First-principles data

CrPd14Ge [P4/mmm]
functional: DFT-r2SCAN
closest Pd–Ge contact distance: 2.71 angstrom
shortest Pd–Pd bond length: 2.71 angstrom
closest Cr–Pd contact distance: 2.72 angstrom

orthorhombic NaCd2ScF8 [Cmmm, #65]
functional: DFT-r2SCAN
closest Sc–F contact distance: 2.01 angstrom
closest Na–F contact distance: 2.17 angstrom
closest Cd–F contact distance: 2.19 angstrom

tetragonal ordered Zr0.5Ti0.5N [I4_1/amd, #141]
functional: DFT-r2SCAN
closest Ti–N contact distance: 2.15 angstrom
closest Zr–N contact distance: 2.22 angstrom

AuCu3-type LaPd3
functional: DFT-r2SCAN
closest La–Pd contact distance: 2.97 angstrom

Bi2Se2Cl7 [P4/n]
functional: r²SCAN+rVV10
shortest Se–Se bond length: 2.31 angstrom
closest Bi–Cl contact distance: 2.59 angstrom

Mg8Ga2Ge [C2/m]
functional: DFT-r2SCAN
closest Mg–Ga contact distance: 2.73 angstrom
closest Mg–Ge contact distance: 2.76 angstrom

monoclinic YInBr4 [C2/m, #12]
functional: r²SCAN+rVV10
closest Y–Br contact distance: 2.75 angstrom
closest In–Br contact distance: 3.27 angstrom

orthorhombic BaLu2S4 [Pnma, #62]
functional: DFT-r2SCAN
closest Lu–S contact distance: 2.64 angstrom
closest Ba–S contact distance: 3.17 angstrom